{"formula": "gaseous VOCl", "case": "name: chlorooxovanadium", "xc": "binary-encounter-Bethe (BEB) theory on G0W0 levels//ωB97X-D3(BJ)", "remark": "not checked against measurements", "total electron-impact ionization cross section at 70 eV [Å²]": 8.90, "total electron-impact ionization cross section at 100 eV [Å²]": 8.82, "total electron-impact ionization cross section at 200 eV [Å²]": 7.28, "total electron-impact ionization cross section at 500 eV [Å²]": 4.44, "total electron-impact ionization cross section at 1000 eV [Å²]": 2.74}
{"formula": "amorphous 1:3:2 indium-gallium-zinc oxide", "case": "Ga atom (bonded to 4 O; 3.54 Å from the defect) at an O vacancy with one H 2.5 Å away (charge -1; as H on metal; the missing O was bonded to 2 In, 1 Ga and 1 Zn; the metals nearest to the vacant site are In at 1.8 Å, In at 1.9 Å, Ga at 2.3 Å, Zn at 2.5 Å and Zn at 3.7 Å)", "xc": "r²SCAN", "remark": "not checked against measurements; a learned potential made the glass; metals trap two of the electrons, and in HSE06 such forms are almost never as stable as charge +1; without the cell's charged background, about 0.2 eV higher per unit of positive charge; with the core hole its sign may differ", "initial-state Ga 1s binding-energy shift (relative to its element's mean in the defect-free film) [eV]": -0.08, "initial-state Ga 1s binding-energy shift (relative to the same atom without the defect) [eV]": -0.20}
{"formula": "Pt(111) surface, no adsorbates or surface termination groups", "case": "reaction Ti(NMe2)4 → Ti(NMe2)3* + NMe2* (dissociative adsorption), surface supercell of 1.07 nm²", "xc": "r²SCAN+rVV10", "remark": "its electronic state is in doubt; other bonds change too", "zero-point correction to the reaction energy (from the separated reactants to the product) [eV]": -0.02}
{"formula": "HfC (hafnium carbide)", "sg": "Fm-3m", "case": "under (111)[11-2] shear, all other stress components relaxed", "xc": "r²SCAN", "distance between the Hf-C neighbours that the load stretches most (at 0% shear strain) [Å]": 2.320, "distance between the Hf-C neighbours that the load stretches most (at 1.4% shear strain) [Å]": 2.328, "distance between the Hf-C neighbours that the load stretches most (at 3.5% shear strain) [Å]": 2.340, "distance between the Hf-C neighbours that the load stretches most (at 7% shear strain) [Å]": 2.362, "distance between the Hf-C neighbours that the load stretches most (at 10.5% shear strain) [Å]": 2.386, "distance between the Hf-C neighbours that the load stretches most (at 14% shear strain) [Å]": 2.413}